Relaxed structures from a DFT study of these cases:
- N on O's site with added H near the interface of amorphous Al2O3 on bixbyite In2O3(001)
- N on O's site near the interface of amorphous Al2O3 on bixbyite In2O3(001)

They can include metastable forms and reference structures, such as a clean host or a free molecule. Learned potentials proposed many of the starting structures, and made any amorphous part.

A periodic cell (Al44HIn48NO137, charge +5, net moment 1 μB), relaxed in r2SCAN:
231
Lattice="10.1571 0 0 0 10.1571 0 0 0 26.5713" pbc="T T T"
O 9.644 3.241 0.01
O 6.601 4.1 0.084
O 8.838 6.353 0.053
O 2 4.548 0.328
O 3.906 9.466 0.328
In 2.704 7.779 0.958
In 7.915 2.709 1.117
In 0.111 4.975 1.104
In 0.242 9.849 1.067
In 5.312 0.57 1.235
In 2.731 2.791 1.233
In 7.626 7.767 1.172
In 5.363 5.428 1.267
O 9.335 1.25 2.079
O 1.229 6.453 2.142
O 6.325 9.108 2.135
O 4.239 4.022 2.223
O 4.024 6.789 2.339
O 1.743 9.173 2.398
O 3.689 1.333 2.526
O 8.77 4.135 2.488
O 6.808 6.339 2.536
O 9.096 8.676 2.476
O 6.535 1.749 2.605
O 1.408 3.631 2.697
In 7.843 0.128 3.29
In 2.68 5.247 3.281
In 10 2.671 3.648
In 0.496 7.766 3.619
In 5.534 7.753 3.64
In 4.942 2.665 3.726
In 2.685 0.152 3.945
In 7.809 5.22 4.033
O 4.027 8.724 4.731
O 8.761 1.252 4.848
O 1.363 1.687 4.803
O 6.453 3.676 4.802
O 9.131 6.802 4.787
O 6.822 9.19 4.84
O 3.671 4.138 4.89
O 1.749 6.336 4.874
O 6.339 6.438 5.24
O 1.271 9.095 5.183
O 4.118 1.335 5.257
O 9.218 4.018 5.253
In 0.17 0.473 6.144
In 2.699 2.696 6.149
In 7.784 2.675 6.144
In 2.686 7.769 6.138
In 7.784 7.769 6.148
In 5.25 9.955 6.125
In 5.232 4.887 6.168
In 0.176 5.58 6.151
O 6.348 1.339 7.144
O 1.274 4.047 7.161
O 4.107 6.415 7.155
O 9.232 9.097 7.166
O 1.719 1.275 7.54
O 6.802 4.096 7.524
O 8.769 6.343 7.546
O 3.665 9.173 7.493
O 9.104 1.71 7.594
O 6.448 8.737 7.588
O 4.012 3.646 7.664
O 1.377 6.834 7.652
In 7.782 0.141 8.279
In 2.688 5.237 8.322
In 0.46 2.715 8.619
In 4.909 7.74 8.611
In 5.593 2.682 8.656
In 9.968 7.748 8.698
In 2.697 0.125 8.981
In 7.788 5.201 9
O 6.429 6.768 9.762
O 6.875 1.256 9.886
O 4.067 1.665 9.855
O 9.108 3.625 9.864
O 1.674 4.187 9.924
O 3.65 6.292 9.946
O 8.694 9.178 9.895
O 1.33 8.737 9.985
O 1.23 1.37 10.235
O 4.139 9.057 10.207
O 6.377 4.009 10.283
O 9.201 6.414 10.352
In 2.659 2.715 11.037
In 5.341 0.393 11.059
In 5.26 5.556 11.146
In 0.047 10.058 11.099
In 7.753 2.689 11.237
In 0.094 4.825 11.24
In 7.718 7.731 11.168
In 2.753 7.758 11.178
O 4.136 3.896 12.066
O 6.344 9.064 12.19
O 9.168 1.347 12.328
N 3.189 0.617 12.389
O 1.239 6.399 12.377
O 6.702 6.349 12.547
O 6.321 1.689 12.595
O 9.261 8.783 12.576
O 2.31 9.744 12.58
O 1.35 3.541 12.661
O 8.759 4.067 12.706
O 3.957 6.848 12.69
In 2.76 5.138 13.151
In 7.756 0.05 13.314
O 3.307 1.276 13.552
In 4.929 2.747 13.754
In 0.097 7.448 13.751
In 10.041 2.609 13.87
In 5.453 7.757 13.904
In 7.633 5.219 14.044
O 3.679 4.203 14.696
O 8.678 6.812 14.833
In 2.369 9.846 14.82
O 6.965 8.989 14.867
O 6.439 3.655 14.978
H 6.31 0.364 15.087
O 8.475 1.08 15.129
O 4.249 9.062 15.126
O 0.841 1.092 15.232
O 1.356 8.091 15.216
O 5.837 1.22 15.323
O 6.05 6.252 15.304
O 8.983 3.598 15.495
Al 7.457 2.388 15.754
Al 7.829 7.919 15.97
O 1.428 3.655 16.202
Al 4.694 0.168 16.277
Al 9.669 0.396 16.283
Al 3.013 4.528 16.27
Al 5.904 4.824 16.299
O 3.175 1.01 16.474
Al 9.982 4.455 16.72
Al 1.461 7.125 16.732
O 2.86 6.144 16.753
O 9.13 8.953 16.799
Al 1.744 1.964 16.874
O 0.028 6.159 16.924
O 4.536 3.946 17.089
O 7.356 4.821 17.316
O 7.266 2.137 17.468
O 7.139 7.554 17.54
O 5.693 9.951 17.611
O 0.399 1.066 17.687
O 1.24 8.271 18.087
O 2.305 2.853 18.43
O 9.684 3.803 18.359
Al 9.617 8.188 18.45
Al 4.031 3.253 18.643
Al 7.917 3.393 18.622
Al 7.436 6.085 18.616
Al 5.934 8.432 18.617
Al 6.466 0.991 18.718
O 4.134 8.154 18.788
Al 2.504 8.614 19.304
Al 0.66 0.686 19.439
O 4.87 1.834 19.355
Al 0.966 3.574 19.465
O 5.972 6.715 19.475
O 8.817 6.937 19.517
O 4.151 4.705 19.628
O 2.345 0.165 19.745
O 7.214 4.582 19.715
Al 4.038 6.544 19.673
O 9.613 9.534 19.67
O 6.845 9.62 19.689
O 7.535 1.988 19.821
O 0.237 2.166 20.291
O 2.392 7.151 20.269
O 1.745 4.692 20.477
Al 3.946 0.965 20.81
Al 8.22 9.698 20.84
Al 6.084 5.468 20.893
Al 6.464 2.592 21.115
Al 3.627 4.163 21.361
O 4.555 6.419 21.409
Al 8.659 6.754 21.382
O 3.11 2.417 21.511
O 5.437 3.953 21.657
Al 1.734 6.099 21.677
O 5.594 1.191 21.758
Al 9.345 2.33 21.761
O 3.739 9.527 21.804
O 7.891 8.312 21.885
O 9.08 0.574 22.042
O 7.394 5.742 21.999
O 7.805 3.029 22.143
O 10.132 6.127 22.078
Al 4.021 7.794 22.392
O 0.206 3.44 22.648
O 2.65 4.676 22.748
O 1.436 1.004 22.922
Al 1.894 2.897 22.906
O 2.396 7.362 22.86
Al 2.89 0.057 23.212
Al 7.06 4.23 23.287
Al 10.143 0.08 23.449
Al 5.734 1.153 23.545
Al 9.997 5.002 23.528
Al 6.969 8.256 23.486
O 5.241 7.793 23.661
O 0.094 8.577 23.959
O 6.935 10.018 24.016
O 4.084 0.972 24.109
O 6.173 2.744 24.145
O 6.154 5.39 24.24
O 8.498 4.647 24.314
O 7.991 7.323 24.521
O 0.921 5.894 24.619
Al 1.765 7.713 24.568
O 2.501 9.368 24.641
O 1.758 3.163 24.668
O 9.504 1.1 24.786
Al 4.878 6.377 24.979
Al 2.407 4.913 25.239
Al 7.957 0.378 25.416
Al 7.501 5.748 25.424
O 4.184 4.618 25.451
O 3.163 6.819 25.454
Al 9.471 7.779 25.453
Al 0.517 2.273 25.601
Al 5.331 3.277 25.622
Al 3.244 0.481 25.766
O 0.912 8.094 26.323
O 8.638 9.176 26.334
O 4.265 2.012 26.435
O 6.063 6.762 26.352
O 1.624 1.168 26.534
O 6.941 1.24 26.489

A periodic cell (Al44HIn48NO137, charge +5, net moment 1 μB), relaxed in r2SCAN:
231
Lattice="10.1571 0 0 0 10.1571 0 0 0 26.5713" pbc="T T T"
O 9.657 3.226 0.002
O 8.839 6.34 0.033
O 6.593 4.075 0.098
O 2.012 4.546 0.333
O 3.908 9.461 0.339
In 2.705 7.768 0.934
In 0.24 9.835 1.046
In 7.921 2.698 1.095
In 0.11 4.982 1.058
In 7.618 7.758 1.14
In 5.318 0.572 1.224
In 2.733 2.783 1.233
In 5.348 5.41 1.245
O 9.333 1.238 2.069
O 1.218 6.437 2.141
O 6.328 9.107 2.121
O 4.233 4.025 2.266
O 4.018 6.784 2.33
O 1.737 9.156 2.39
O 3.694 1.322 2.538
O 8.788 4.133 2.465
O 6.799 6.335 2.513
O 9.087 8.664 2.465
O 6.538 1.746 2.606
O 1.436 3.606 2.731
In 7.841 0.118 3.277
In 2.674 5.248 3.273
In 9.98 2.664 3.619
In 0.489 7.76 3.603
In 5.528 7.771 3.605
In 4.948 2.643 3.731
In 2.678 0.124 3.93
In 7.831 5.233 3.99
O 4.018 8.708 4.737
O 8.744 1.253 4.839
O 1.322 1.644 4.771
O 6.462 3.695 4.776
O 9.127 6.807 4.784
O 6.803 9.21 4.84
O 1.746 6.317 4.877
O 3.687 4.138 4.966
O 9.204 4.015 5.248
O 6.35 6.481 5.196
O 1.258 9.081 5.183
O 4.088 1.336 5.274
In 0.143 0.455 6.141
In 2.603 2.693 6.061
In 7.765 2.672 6.131
In 5.279 4.957 6.094
In 2.672 7.751 6.136
In 7.779 7.788 6.14
In 5.223 9.945 6.141
In 0.148 5.583 6.154
O 6.338 1.339 7.149
O 1.27 4.054 7.158
O 4.088 6.319 7.191
O 9.213 9.091 7.173
O 1.721 1.292 7.542
O 6.689 4.12 7.513
O 8.729 6.336 7.54
O 3.634 9.127 7.504
O 9.079 1.701 7.577
O 1.33 6.856 7.642
O 6.415 8.722 7.588
O 3.839 3.464 7.897
In 7.765 0.117 8.299
In 2.594 5.301 8.381
H 3.379 2.815 8.459
In 0.419 2.705 8.631
In 4.89 7.716 8.648
In 5.694 2.646 8.725
In 9.925 7.747 8.736
In 2.639 0.078 9.004
In 7.745 5.22 9.02
O 4.018 1.669 9.839
O 9.061 3.625 9.823
O 6.406 6.773 9.813
O 6.86 1.229 9.905
O 1.647 4.147 9.921
O 8.668 9.167 9.909
O 3.63 6.3 9.96
O 1.296 8.729 10.006
O 1.177 1.352 10.242
O 4.107 9.062 10.21
O 6.357 4.012 10.287
O 9.175 6.413 10.347
In 5.298 0.386 11.103
In 2.606 2.678 11.11
In 0.061 4.819 11.243
In 5.255 5.554 11.219
In 7.706 7.734 11.249
In 2.738 7.765 11.228
In 10.151 10.056 11.165
In 7.738 2.684 11.277
O 4.101 3.882 12.082
O 6.307 9.064 12.218
N 3.128 0.596 12.385
O 9.098 1.33 12.394
O 1.228 6.413 12.361
O 6.258 1.715 12.568
O 8.723 4.064 12.619
O 6.744 6.314 12.609
O 9.201 8.79 12.612
O 2.257 9.707 12.587
O 1.322 3.548 12.656
O 3.98 6.81 12.682
In 2.724 5.137 13.167
In 7.608 0.1 13.447
O 3.231 1.276 13.524
In 4.897 2.768 13.81
In 0.115 7.492 13.758
In 9.988 2.65 13.906
In 5.48 7.697 13.96
In 7.776 5.2 14.132
O 3.702 4.286 14.717
O 8.763 6.845 14.9
O 6.97 8.934 14.904
In 2.356 9.852 14.861
O 6.552 3.64 15.012
O 4.219 8.983 15.091
O 0.824 1.126 15.23
O 8.447 1.229 15.202
O 5.595 1.321 15.223
O 1.452 8.016 15.195
O 9.301 4.057 15.287
O 6.109 6.224 15.358
Al 7.043 2.103 15.777
Al 7.896 7.95 15.994
Al 4.768 0.11 16.166
Al 9.665 0.478 16.314
O 1.538 3.708 16.328
Al 3.102 4.578 16.324
Al 6.024 4.791 16.329
O 3.173 0.906 16.496
Al 10.081 4.605 16.763
Al 1.565 7.193 16.78
O 9.192 9.004 16.772
Al 1.813 1.971 16.913
O 2.921 6.162 16.91
O 4.621 3.951 17.11
O 0.073 6.331 17.157
O 7.485 4.819 17.333
O 7.19 2.143 17.493
O 7.251 7.561 17.58
O 5.745 9.942 17.56
O 0.425 1.115 17.705
O 1.331 8.389 18.071
O 9.741 3.814 18.351
Al 9.693 8.071 18.385
O 2.388 2.802 18.491
Al 7.968 3.374 18.595
Al 7.487 6.064 18.638
Al 5.978 8.421 18.595
Al 6.478 0.959 18.733
Al 4.099 3.245 18.657
O 4.185 8.178 18.824
Al 2.558 8.645 19.323
Al 0.676 0.648 19.431
O 4.929 1.837 19.392
O 5.988 6.673 19.434
Al 1.019 3.539 19.465
Al 4.05 6.535 19.641
O 8.852 6.887 19.556
O 9.643 9.471 19.634
O 7.186 4.502 19.711
O 4.192 4.69 19.653
O 6.846 9.597 19.695
O 2.38 0.183 19.791
O 7.611 1.937 19.816
O 2.399 7.146 20.244
O 0.27 2.141 20.289
O 1.784 4.667 20.494
Al 3.956 0.962 20.817
Al 8.258 9.665 20.8
Al 6.075 5.44 20.865
Al 6.484 2.591 21.062
Al 3.638 4.154 21.381
O 4.568 6.422 21.388
Al 8.672 6.735 21.386
O 3.129 2.408 21.544
Al 9.345 2.309 21.727
O 5.454 3.941 21.69
Al 1.745 6.094 21.659
O 5.61 1.195 21.752
O 3.764 9.518 21.818
O 7.91 8.3 21.879
O 9.107 0.546 22.02
O 7.391 5.724 21.974
O 7.809 3.005 22.133
O 10.147 6.107 22.084
Al 4.036 7.785 22.376
O 0.208 3.409 22.647
O 2.66 4.669 22.777
O 2.409 7.351 22.849
O 1.455 0.99 22.943
Al 1.899 2.878 22.905
Al 2.911 0.045 23.218
Al 7.046 4.216 23.25
Al 10.152 0.067 23.431
Al 5.748 1.152 23.526
Al 10.006 4.976 23.517
Al 6.976 8.253 23.461
O 5.25 7.779 23.656
O 0.11 8.563 23.954
O 6.941 10.009 24.006
O 4.106 0.955 24.124
O 6.186 2.731 24.154
O 6.15 5.37 24.235
O 8.493 4.638 24.292
O 7.992 7.319 24.506
Al 1.772 7.7 24.549
O 0.915 5.88 24.628
O 2.515 9.351 24.647
O 1.767 3.151 24.674
O 9.512 1.077 24.782
Al 4.884 6.375 24.964
Al 2.413 4.898 25.226
Al 7.961 0.362 25.4
Al 7.509 5.745 25.387
O 3.166 6.809 25.446
Al 9.48 7.763 25.432
O 4.192 4.615 25.481
Al 0.522 2.251 25.587
Al 5.336 3.269 25.614
Al 3.253 0.469 25.763
O 6.068 6.753 26.343
O 0.912 8.082 26.323
O 8.642 9.158 26.321
O 4.269 2.009 26.446
O 1.63 1.157 26.537
O 6.955 1.213 26.494

A periodic cell (Al44HIn48NO137, charge +5, net moment 1 μB), relaxed in r2SCAN:
231
Lattice="10.1571 0 0 0 10.1571 0 0 0 26.5713" pbc="T T T"
O 9.644 3.227 0
O 8.83 6.34 0.039
O 6.593 4.087 0.084
O 2.002 4.553 0.329
O 3.895 9.46 0.333
In 2.694 7.77 0.942
In 7.908 2.701 1.098
In 0.102 4.973 1.077
In 0.233 9.837 1.053
In 5.305 0.565 1.224
In 2.722 2.784 1.22
In 5.343 5.42 1.245
In 7.608 7.756 1.155
O 9.324 1.239 2.072
O 1.211 6.445 2.141
O 6.307 9.097 2.136
O 4.226 4.021 2.222
O 4.008 6.79 2.343
O 1.731 9.164 2.406
O 3.678 1.324 2.53
O 8.761 4.132 2.474
O 6.785 6.334 2.528
O 9.08 8.667 2.471
O 6.523 1.743 2.599
O 1.402 3.621 2.692
In 7.825 0.119 3.274
In 2.661 5.246 3.268
In 9.979 2.671 3.625
In 0.484 7.763 3.61
In 5.511 7.75 3.639
In 4.927 2.653 3.713
In 2.668 0.146 3.945
In 7.793 5.216 4.014
O 8.728 1.257 4.833
O 1.336 1.68 4.783
O 6.434 3.67 4.791
O 9.113 6.804 4.78
O 4.013 8.718 4.788
O 6.799 9.194 4.842
O 3.653 4.135 4.881
O 1.734 6.338 4.88
O 9.196 4.018 5.247
O 6.321 6.436 5.237
O 1.256 9.095 5.2
O 4.092 1.326 5.271
In 0.122 0.477 6.116
In 2.663 2.709 6.118
In 7.759 2.678 6.137
In 5.214 4.875 6.147
In 0.148 5.587 6.143
In 7.769 7.771 6.133
In 5.234 9.953 6.142
In 2.653 7.771 6.163
O 1.252 4.064 7.147
O 4.08 6.395 7.136
O 6.328 1.331 7.151
O 9.206 9.104 7.167
O 1.657 1.308 7.496
O 6.769 4.107 7.517
O 8.741 6.354 7.546
O 9.066 1.709 7.584
O 6.429 8.723 7.592
O 3.654 9.147 7.642
O 3.978 3.626 7.666
O 1.355 6.842 7.672
In 7.762 0.138 8.3
In 2.667 5.228 8.324
In 0.407 2.746 8.595
In 5.566 2.682 8.644
In 4.934 7.656 8.586
In 9.942 7.763 8.702
In 2.57 0.182 8.939
In 7.752 5.219 9.004
O 4.001 1.579 9.847
O 9.073 3.659 9.818
O 6.428 6.783 9.844
O 6.848 1.288 9.881
O 1.658 4.179 9.916
O 3.648 6.29 9.938
O 8.706 9.183 9.909
O 1.378 8.79 9.986
O 1.163 1.391 10.223
O 6.325 4.009 10.268
O 9.211 6.442 10.347
O 4.387 8.864 10.445
In 5.342 0.55 11.147
In 2.617 2.706 11.059
H 5.03 8.447 11.057
In 7.746 2.715 11.234
In 0.079 4.833 11.225
In 5.26 5.537 11.218
In 2.653 7.676 11.203
In 0.017 10.078 11.159
In 7.763 7.735 11.26
O 4.098 3.87 12.102
O 6.331 9.099 12.173
N 3.151 0.595 12.388
O 9.1 1.34 12.363
O 1.221 6.422 12.377
O 6.296 1.779 12.617
O 1.34 3.555 12.646
O 8.741 4.073 12.591
O 6.727 6.325 12.642
O 9.243 8.804 12.619
O 2.284 9.7 12.579
O 3.983 6.816 12.661
In 2.717 5.14 13.179
In 7.636 0.115 13.447
O 3.243 1.274 13.529
In 4.875 2.802 13.849
In 0.148 7.532 13.809
In 10.006 2.638 13.872
In 5.483 7.691 13.972
In 7.809 5.181 14.111
O 3.744 4.406 14.752
O 8.761 6.831 14.847
O 6.971 8.941 14.873
In 2.365 9.828 14.863
O 6.527 3.717 15.021
O 4.246 9.005 15.067
O 0.83 1.105 15.174
O 8.439 1.267 15.17
O 5.596 1.374 15.247
O 1.55 7.941 15.213
O 9.275 3.995 15.276
O 6.202 6.373 15.512
Al 7.057 2.165 15.769
Al 7.856 7.896 15.957
Al 4.787 0.123 16.157
Al 9.664 0.487 16.256
O 1.551 3.698 16.283
Al 3.1 4.604 16.368
Al 6.039 4.854 16.366
O 3.178 0.897 16.486
O 9.226 9 16.616
Al 10.071 4.559 16.737
Al 1.53 7.163 16.84
Al 1.822 1.968 16.901
O 4.638 3.971 17.117
O 2.905 6.145 17.077
O 0.047 6.272 17.08
O 7.517 4.828 17.337
O 7.184 2.146 17.488
O 5.782 9.907 17.529
O 0.417 1.116 17.66
O 7.494 7.65 17.687
O 1.224 8.365 18.102
O 9.741 3.785 18.333
Al 9.517 8.108 18.334
O 2.386 2.812 18.463
Al 4.101 3.237 18.65
Al 7.97 3.356 18.6
Al 5.973 8.411 18.608
Al 6.457 0.948 18.726
Al 7.548 6.046 18.665
O 4.157 8.201 18.818
O 5.967 6.638 19.298
Al 2.503 8.627 19.315
Al 0.62 0.632 19.394
O 4.897 1.802 19.358
Al 1.011 3.525 19.457
Al 4.015 6.525 19.579
O 8.886 6.853 19.603
O 9.517 9.517 19.565
O 7.187 4.489 19.709
O 4.186 4.676 19.653
O 6.767 9.598 19.731
O 2.316 0.165 19.776
O 7.584 1.923 19.813
O 2.382 7.122 20.23
O 0.245 2.129 20.269
O 1.776 4.647 20.485
Al 3.944 0.945 20.805
Al 6.054 5.439 20.834
Al 8.203 9.682 20.81
Al 6.483 2.592 21.074
O 4.603 6.479 21.315
Al 3.621 4.126 21.361
Al 8.674 6.735 21.411
O 3.114 2.389 21.528
O 5.598 1.199 21.747
Al 9.347 2.304 21.729
O 5.441 3.942 21.676
Al 1.737 6.081 21.651
O 3.745 9.521 21.801
O 7.896 8.302 21.883
O 9.097 0.542 22.016
O 7.37 5.725 21.952
O 7.811 3.009 22.129
O 10.146 6.097 22.101
Al 4.036 7.787 22.349
O 0.209 3.405 22.64
O 2.665 4.663 22.757
O 2.414 7.34 22.836
O 1.441 0.988 22.943
Al 1.896 2.871 22.907
Al 2.898 0.042 23.209
Al 7.041 4.228 23.243
Al 10.14 0.062 23.433
Al 5.735 1.155 23.525
Al 10.01 4.966 23.526
Al 6.962 8.25 23.467
O 5.236 7.778 23.644
O 0.103 8.558 23.951
O 6.927 10.01 24.006
O 4.089 0.959 24.111
O 6.176 2.736 24.143
O 6.147 5.379 24.228
O 8.488 4.641 24.286
O 7.985 7.318 24.507
Al 1.769 7.695 24.542
O 0.918 5.881 24.626
O 2.509 9.346 24.637
O 1.752 3.158 24.671
O 9.499 1.077 24.778
Al 4.875 6.377 24.959
Al 2.409 4.904 25.233
Al 7.948 0.362 25.402
Al 7.5 5.739 25.395
O 3.16 6.81 25.447
Al 9.471 7.765 25.439
O 4.185 4.614 25.464
Al 0.509 2.252 25.586
Al 5.331 3.269 25.611
Al 3.242 0.467 25.756
O 6.058 6.757 26.341
O 0.905 8.089 26.325
O 8.629 9.159 26.325
O 4.261 2.005 26.435
O 1.62 1.156 26.528
O 6.941 1.218 26.49

A periodic cell (Al44HIn48NO137, charge +4), relaxed in r2SCAN:
231
Lattice="10.1571 0 0 0 10.1571 0 0 0 26.5713" pbc="T T T"
O 9.644 3.22 0.003
O 8.835 6.334 0.031
O 6.577 4.062 0.106
O 2.003 4.533 0.321
O 3.903 9.455 0.338
In 2.699 7.761 0.941
In 7.911 2.689 1.103
In 0.108 4.968 1.071
In 7.617 7.75 1.146
In 0.234 9.83 1.052
In 5.309 0.564 1.232
In 2.725 2.778 1.238
In 5.349 5.405 1.256
O 9.325 1.232 2.07
O 1.216 6.434 2.138
O 6.324 9.097 2.121
O 4.225 4.017 2.266
O 4.016 6.776 2.331
O 1.733 9.151 2.39
O 3.683 1.317 2.537
O 8.773 4.128 2.47
O 6.798 6.329 2.52
O 9.084 8.657 2.466
O 6.528 1.738 2.61
O 1.414 3.613 2.717
In 7.834 0.11 3.287
In 2.67 5.241 3.285
In 9.971 2.66 3.631
In 0.484 7.751 3.613
In 5.526 7.762 3.62
In 4.938 2.637 3.742
In 2.672 0.118 3.942
In 7.82 5.224 4.009
O 4.01 8.698 4.732
O 8.737 1.249 4.838
O 1.319 1.643 4.76
O 6.452 3.684 4.785
O 9.118 6.801 4.789
O 6.796 9.196 4.841
O 1.736 6.312 4.874
O 3.68 4.128 4.964
O 6.341 6.465 5.206
O 1.249 9.074 5.181
O 4.085 1.326 5.272
O 9.196 4.009 5.252
In 2.598 2.685 6.08
In 7.756 2.662 6.149
In 5.267 4.942 6.122
In 2.666 7.74 6.146
In 0.133 0.449 6.151
In 0.14 5.578 6.171
In 7.771 7.78 6.16
In 5.218 9.936 6.156
O 6.336 1.325 7.156
O 1.26 4.05 7.164
O 4.077 6.315 7.197
O 9.201 9.086 7.178
O 1.706 1.274 7.501
O 6.688 4.105 7.522
O 8.721 6.329 7.547
O 3.627 9.121 7.486
O 9.063 1.694 7.582
O 1.32 6.841 7.638
O 6.41 8.713 7.593
O 3.835 3.48 7.875
In 7.755 0.11 8.342
In 2.587 5.294 8.415
H 3.43 2.835 8.494
In 0.411 2.699 8.634
In 5.689 2.625 8.745
In 4.881 7.715 8.664
In 9.928 7.748 8.751
In 2.635 0.086 8.987
In 7.742 5.212 9.038
O 3.991 1.68 9.755
O 9.056 3.625 9.826
O 6.406 6.768 9.818
O 6.817 1.203 9.944
O 1.652 4.119 9.939
O 8.691 9.168 9.926
O 3.622 6.314 9.975
O 1.31 8.713 9.977
O 1.123 1.337 10.162
O 4.115 9.068 10.18
O 6.36 4.004 10.289
O 9.174 6.409 10.352
In 5.205 0.406 11.198
In 2.57 2.601 11.157
In 0.07 4.82 11.248
In 5.25 5.545 11.225
In 0.059 10.044 11.203
In 7.742 2.664 11.281
In 7.704 7.746 11.251
In 2.757 7.822 11.256
O 4.103 3.883 12.073
O 6.309 9.064 12.226
N 3.173 0.763 12.278
O 9.128 1.328 12.4
O 1.24 6.434 12.359
O 2.223 9.805 12.473
O 6.301 1.735 12.611
O 8.726 4.057 12.618
O 6.749 6.311 12.613
O 9.2 8.786 12.618
O 1.304 3.587 12.674
O 3.994 6.827 12.687
In 2.738 5.14 13.142
In 7.62 0.108 13.441
O 3.251 1.364 13.575
In 4.877 2.753 13.826
In 0.139 7.51 13.761
In 10.004 2.649 13.912
In 5.499 7.711 13.951
In 7.795 5.198 14.119
O 3.748 4.36 14.719
In 2.419 9.914 14.724
O 8.798 6.829 14.902
O 6.996 8.935 14.901
O 6.559 3.656 15.02
O 4.236 8.971 15.099
O 0.851 1.146 15.239
O 8.47 1.229 15.208
O 1.461 8.102 15.188
O 5.625 1.323 15.251
O 9.306 4.05 15.306
O 6.175 6.272 15.394
Al 7.069 2.115 15.772
Al 7.887 7.917 15.983
Al 4.771 0.112 16.163
Al 9.693 0.458 16.296
O 1.561 3.733 16.333
Al 3.116 4.619 16.313
Al 6.038 4.809 16.32
O 3.189 0.912 16.488
Al 10.105 4.623 16.759
Al 1.58 7.248 16.753
O 9.196 8.991 16.763
Al 1.821 1.965 16.875
O 2.923 6.199 16.913
O 4.628 3.988 17.115
O 0.096 6.355 17.156
O 7.49 4.819 17.35
O 7.2 2.146 17.495
O 7.277 7.568 17.601
O 5.742 9.939 17.569
O 0.433 1.115 17.697
O 1.332 8.407 18.077
O 9.751 3.829 18.352
Al 9.691 8.054 18.363
O 2.397 2.792 18.485
Al 4.103 3.251 18.641
Al 7.979 3.373 18.585
Al 7.487 6.06 18.644
Al 5.982 8.422 18.594
Al 6.493 0.956 18.724
O 4.191 8.176 18.837
Al 2.561 8.643 19.321
Al 0.682 0.636 19.41
O 4.954 1.86 19.399
O 5.988 6.66 19.432
Al 1.03 3.527 19.452
Al 4.047 6.532 19.637
O 8.858 6.867 19.56
O 9.644 9.461 19.629
O 7.157 4.46 19.721
O 4.189 4.687 19.66
O 6.841 9.595 19.702
O 2.39 0.181 19.796
O 7.641 1.919 19.819
O 2.395 7.142 20.242
O 0.278 2.129 20.279
O 1.784 4.656 20.493
Al 3.959 0.963 20.811
Al 8.261 9.665 20.791
Al 6.061 5.434 20.865
Al 6.477 2.608 21.026
Al 3.627 4.145 21.378
O 4.566 6.428 21.386
Al 8.669 6.732 21.382
O 3.123 2.4 21.547
O 5.609 1.206 21.742
Al 9.325 2.304 21.696
O 5.442 3.942 21.704
Al 1.741 6.09 21.653
O 3.769 9.518 21.822
O 7.912 8.298 21.877
O 9.104 0.544 22.017
O 7.387 5.72 21.966
O 7.794 3.001 22.124
O 10.144 6.103 22.083
Al 4.033 7.785 22.376
O 0.192 3.4 22.629
O 2.647 4.664 22.775
O 2.405 7.348 22.847
O 1.452 0.984 22.946
Al 1.881 2.87 22.894
Al 2.912 0.048 23.216
Al 7.035 4.207 23.244
Al 10.144 0.068 23.427
Al 5.749 1.156 23.513
Al 10.002 4.965 23.509
Al 6.973 8.251 23.455
O 5.248 7.775 23.656
O 0.108 8.565 23.953
O 6.937 10.008 24.002
O 4.108 0.955 24.122
O 6.186 2.727 24.159
O 6.15 5.368 24.232
O 8.488 4.634 24.285
O 7.99 7.319 24.502
Al 1.77 7.698 24.547
O 0.908 5.877 24.622
O 2.519 9.347 24.643
O 1.745 3.148 24.663
O 9.504 1.073 24.782
Al 4.879 6.365 24.964
Al 2.404 4.89 25.215
Al 7.953 0.356 25.401
Al 7.508 5.745 25.38
O 3.162 6.803 25.445
Al 9.478 7.76 25.431
O 4.183 4.604 25.46
Al 0.512 2.247 25.588
Al 5.327 3.26 25.615
Al 3.251 0.464 25.762
O 6.065 6.742 26.343
O 0.91 8.079 26.319
O 8.637 9.152 26.321
O 4.26 2.002 26.447
O 1.624 1.153 26.533
O 6.947 1.203 26.497
